We ran transition-state theory on r2SCAN+rVV10 on the reaction SiH2Br2(g) → SiH2Br* + Br* (dissociative adsorption; the two halves go to the two atoms of one dimer) at whichever two nearby dimer atoms give the lowest path (bare Si and bare Si) on clean Si(001)-2×1 (2.36 nm² cell) (remark: this method missed its lab check on barriers) and found that its log10 of the rate of crossing the barrier in s⁻¹ (from the gas at 1 Torr, per free site, 400 °C) is 4.0, its log10 of the rate of crossing the barrier in s⁻¹ (from the gas at 1 Torr, per free site, 600 °C) is 3.3, its log10 of the rate of crossing the barrier in s⁻¹ (from the gas at 1 Torr, per free site, 800 °C) is 2.9, its log10 of the rate of crossing the barrier in s⁻¹ (from the gas at 1 Torr, per free site, 1000 °C) is 2.6, its log10 of the rate constant of crossing the barrier in s⁻¹ (from the adsorbed state, 400 °C) is 11.8 and its log10 of the rate constant of crossing the barrier in s⁻¹ (from the adsorbed state, 600 °C) is 11.9.
When the reaction O-HfCl3* + H2O2 → O-HfCl2(OOH)* + HCl (co-reactant's ligand exchange; following O-H* + HfCl4 → O-HfCl3* + HCl; the grafted Hf is bonded to one O and one OH of the surface) on hydroxylated α-cristobalite SiO2(101) with 4.9 single silanols per nm² (periodic surface cell, 1.63 nm²) is calculated with transition-state theory on RPBE//r2SCAN+rVV10 (remark: r2SCAN+rVV10 missed its lab check on barriers; the products lie above the transition state), the log10 of the rate of crossing the barrier in s⁻¹ (from the gas at 1 Torr, per free site, 100 °C) is -4.8, the log10 of the rate of crossing the barrier in s⁻¹ (from the gas at 1 Torr, per free site, 200 °C) is -3.8, the log10 of the rate of crossing the barrier in s⁻¹ (from the gas at 1 Torr, per free site, 300 °C) is -3.1, the log10 of the rate of crossing the barrier in s⁻¹ (from the gas at 1 Torr, per free site, 400 °C) is -2.6, the log10 of the rate constant of crossing the barrier in s⁻¹ (from the adsorbed state, 100 °C) is 4.2 and the log10 of the rate constant of crossing the barrier in s⁻¹ (from the adsorbed state, 200 °C) is 5.8.